First-principles data

defect-free O site near the all-amorphous interface of HfO₂ on In₃GaZn₂O₈, 0.7 Å into the amorphous In3GaZn2O8 from interface 2, total charge +1, reaction: O-H → H on another O, sought towards the channel's middle | HISS (remark: one path at one site in one model; the end is hardly a minimum; not checked against measurements) | energy of the transition state relative to the final state 0.03 eV | ΔE = E_final − E_initial 0.28 eV
the aqueous equilibrium [Ni(NH2OH)(H2O)5]²⁺ ⇌ [Ni(NH2O)(H2O)5]⁺ + H⁺, ligand, in any protonation state: hydroxylamine | LC-ωPBE-D3(BJ)/SMD//B3LYP-D4 with no outer waters and a literature proton hydration energy (remark: the same calculation in ωB97M-V/SMD missed its lab check; the method's mean absolute error on like measurements is 4.1 log units) | −log₁₀ K_a (T = 25 °C) 12.3